Computed values

crystal	space group	system	functional	result
rhombohedral Cl2FrK	R-3m, #166	(11-20) face, 9.3 Å slab	GGA-PBEsol	surface energy σ 0.20 J/m2
L21 Co2GaMn	-	Fe_Co defect, substitution level 1/16	SevenNet-l3i5 (machine-learned potential)	ΔE_sub 0.50 eV
orthorhombic Ag4CdCu6Zn	Amm2, #38	-	r²SCAN	ΔH_f 0.08 eV per atom
trigonal Bi2Ge2Se5	P-3m1, #164	2D sheet, thickness 1 layer	rSCAN	IP 5.66 eV